First-principles data

According to HSE06, Ga$_4$InP$_2$Sb$_3$ (R3m) (remark: doubtful: it includes the strain energy of another functional's geometry) has an energy of formation of -0.28 eV/atom.

According to HSE06, Al$_3$Fe$_2$Mn (P4/mmm) (remark: doubtful: it includes the strain energy of another functional's geometry) has an energy of formation of 0.14 eV/atom.

At the r2SCAN+D3(BJ) level, TaZrScO$_6$ (P4$_2$nm) shows an energy of formation of -3.56 eV/atom.

At the SOGGA level, ordered Hf$_{2.5}$Zr$_{0.5}$Cu$_5$ (I4mm) (remark: doubtful: it includes the strain energy of another functional's geometry) shows an energy of formation of -0.12 eV/atom.

At the BEEF-vdW level, PtNbSi (Pnma) (remark: doubtful: it includes the strain energy of another functional's geometry) shows an energy of formation of -0.77 eV/atom.

According to OFR2, Hf6CrSn2 (P-62m) has an energy of formation of -0.24 eV/atom.

At the SevenNet-l3i5+D3(BJ) (machine-learned potential) level, ordered CdSe$_{0.6}$Te$_{0.4}$ (Imm2) shows an energy of formation of -0.47 eV/atom.

According to PET-OMat-S (machine-learned potential), Al$_4$Ag$_3$CuPt$_2$Rh$_2$Ti$_4$ (I-42m) has an energy of formation of -0.57 eV/atom.

At the HSE06 level, Al$_3$Zn$_4$ (P6$_3$/m) (remark: doubtful: it includes the strain energy of another functional's geometry) shows an energy of formation of 0.09 eV/atom.

At the HSE06 level, Sn$_2$AuCo (P-3m1) shows an energy of formation of 0.03 eV/atom.

According to r2SCAN+D3(BJ), At$_2$Br (C2) has an energy of formation of -0.45 eV/atom.

At the MS-B86bl level, Zn$_3$Sr$_4$F$_{14}$ (P-62m) (remark: doubtful: it includes the strain energy of another functional's geometry) shows an energy of formation of -3.05 eV/atom.

At the revTPSS level, Cd$_3$BeMg$_2$Te$_6$ (P3m1) shows an energy of formation of -0.49 eV/atom.

According to BEEF-vdW, Ni$_2$RhSc$_3$ (P4/mmm) (remark: doubtful: it includes the strain energy of another functional's geometry) has an energy of formation of -0.68 eV/atom.

According to HSE06, Ga$_2$Zn$_2$Y (I4/mmm) has an energy of formation of -0.46 eV/atom.

At the AM05 level, NbTa$_3$Ti$_4$C$_8$ (C2/m) (remark: doubtful: it includes the strain energy of another functional's geometry) shows an energy of formation of -0.79 eV/atom.

According to r2SCAN+SOC, Pt$_3$Ge$_2$Si$_2$ (C2/m) (remark: doubtful: it includes the strain energy of another functional's geometry) has an energy of formation of -0.45 eV/atom.

According to PBEsol, Ga$_3$Al$_3$AgSr (P4mm) has an energy of formation of -0.25 eV/atom.

At the SOGGA level, Pb$_6$S$_2$Se$_3$Te (C2/m) (remark: doubtful: it includes the strain energy of another functional's geometry) shows an energy of formation of -0.46 eV/atom.

At the AM05 level, CdNa$_2$SiSeS$_3$ (Cm) shows an energy of formation of -0.89 eV/atom.

At the r2SCAN level, Rh$_3$Ir (Pm-3m) shows an energy of formation of -0.01 eV/atom.

According to r2SCAN+D3(BJ), a freestanding sheet of CdPbI4 (C2/m) (1-layer-thick film) has an energy of formation of -0.90 eV/atom.

According to SevenNet-0 (machine-learned potential), Cu$_3$Ni$_2$Co$_2$ (R-3m) has an energy of formation of 0.07 eV/atom.

At the r2SCAN level, InGaBP3 (Cm) shows an energy of formation of -0.27 eV/atom.

According to MS-PBEl, Sn$_2$Zn$_3$RhLa$_3$ (P-62m) (remark: doubtful: it includes the strain energy of another functional's geometry) has an energy of formation of -0.66 eV/atom.

At the r2SCAN+D3(BJ)-ATM+SOC level, an atomically thin sheet of ZrCu$_2$S$_3$ (P2$_1$/m) (thickness 1 layer) (remark: doubtful: it includes the strain energy of another functional's geometry) shows an energy of formation of -0.94 eV/atom.

At the PET-MAD-S 1.6 (machine-learned potential) level, In$_2$IrBa (R3m) shows an energy of formation of -0.41 eV/atom.

According to HSE06, AuY$_2$ (Pnma) (remark: doubtful: it includes the strain energy of another functional's geometry) has an energy of formation of -0.72 eV/atom.

According to PET-MAD-S 1.6 (machine-learned potential), AuIr$_2$Lu$_3$Mg$_3$ (P-62m) has an energy of formation of -0.72 eV/atom.

At the WC level, Ti$_2$Zr$_2$C$_3$ (C2/m) (remark: doubtful: it includes the strain energy of another functional's geometry) shows an energy of formation of -0.91 eV/atom.

According to r2SCAN, AuLa$_2$Ge (Fm-3m) has an energy of formation of -0.83 eV/atom.

According to r2SCAN, Ta$_2$Sr$_3$Ba$_3$N$_6$ (Pm) has an energy of formation of -1.06 eV/atom.